Formula	Space group	Functional	Remark	Magnetic moment per atom [μ_B/atom]
tetragonal NiAsO₄	I4₁md	r2SCANh	-	0.17
LiAgCl4	C2/c	r2SCAN+D4	-	0.00
monoclinic SrCaCrNbO₆	Pc	r2SCAN+U	-	0.00
Ca7AuNb8F48	P-1	DFT (r2SCAN)	the magnetic order is undecided	0.11
tetragonal Cd₅TeSe₄	I4̄m2	DFT (r2SCAN)	-	0.00
orthorhombic Hf₂TcGa₂	Pbam	DFT (r2SCAN)	-	0.00
monoclinic GaNb(PO₄)₂(SO₄)	Cc	DFT (r2SCAN)	-	0.00
monoclinic Hg₇In₅	C2/m	DFT (r2SCAN)	-	0.00
tetragonal NaRh₄As₃	P4/mmm	DFT (r2SCAN)	-	0.00
tetragonal Mo₃Ge	P4₂/nbc	DFT (r2SCAN)	-	0.00
rhombohedral As₄Se₃	R3̄m	r2SCAN+D4	-	0.00
hexagonal SrLaNi₈B₂	P6/mmm	DFT-LDA	-	0.00
orthorhombic SmNiZn₂	Cmcm	DFT (r2SCAN)	4f moments left out	0.00
orthorhombic Ba₃SiI₂	Fddd	r2SCAN+rVV10	-	0.00
BaGeTeO6	P312	hybrid DFT (HSE06)	-	0.00
hexagonal Cs₃NbCl₈	P6₃mc	r2SCAN+rVV10	-	0.00
Sr4Ni3O9	P321	DFT (r2SCAN)	the magnetic order is undecided	0.04
monoclinic Mn₃As₂	C2/m	DFT (r2SCAN)	the magnetic order is undecided	0.00
monoclinic NiGeP	P2₁/c	DFT (r2SCAN)	-	0.00
tetragonal DySeF	P4/nmm	HSE06+D3	4f moments left out	0.00
Nowotny–Juza LiZnAs	-	DFT (r2SCAN)	-	0.00
hexagonal RbCd(NO₃)Cl₂	P6₃/mmc	r2SCAN+rVV10	-	0.00
hexagonal IrZn₁₅	P6̄m2	DFT (r2SCAN)	-	0.00
Ti3P-type Ta₃Si	-	DFT (r2SCAN)	-	0.00